Simulation summary

## beta-Ga2O3 (C2/m), In on Ga's site next to Li on Ga's site, charge -1, spin 1/2, on the Ga site with 4 O at a mean 1.84 Å and the Ga site with 6 O at a mean 2.00 Å, about C1 symmetry, nucleus: Li with 4 O at 1.83 to 2.00 Å, part of the defect, 2.0 Å from the atom with the most spin
HSE06 results
⁷Li principal hyperfine coupling constant of smallest magnitude: 3.31 MHz
⁷Li principal hyperfine coupling constant of intermediate magnitude: -5.52 MHz
largest-magnitude principal component of the ⁷Li HFC tensor: -6.01 MHz

## aluminum nitride, substitutional oxygen impurity at the nitrogen site adjacent to a substitutional lithium impurity at the aluminum site, charge +1, spin 1, about Cs symmetry, nucleus: Li with 1 O at 1.94 Å and 3 N at 1.98 to 2.17 Å, part of the defect, 2.17 Å from the atom with the most spin
HSE06 results
⁷Li principal hyperfine coupling constant of smallest magnitude: -0.69 MHz
⁷Li principal hyperfine coupling constant of intermediate magnitude: 1.74 MHz
largest-magnitude principal component of the ⁷Li HFC tensor: -4.65 MHz

## IGZO (P2/m, monoclinic), zinc-on-gallium antisite defect adjacent to a substitutional lithium impurity at the zinc site, Ga and Zn ordered in rows, charge -1, spin 1/2, about C1 symmetry, nucleus: Li with 4 O at 1.95 to 1.99 Å, part of the defect, 1.95 Å from the atom with the most spin
HSE06 results
⁷Li principal hyperfine coupling constant of smallest magnitude: 2.33 MHz
⁷Li principal hyperfine coupling constant of intermediate magnitude: -5.98 MHz
largest-magnitude principal component of the ⁷Li HFC tensor: -7.04 MHz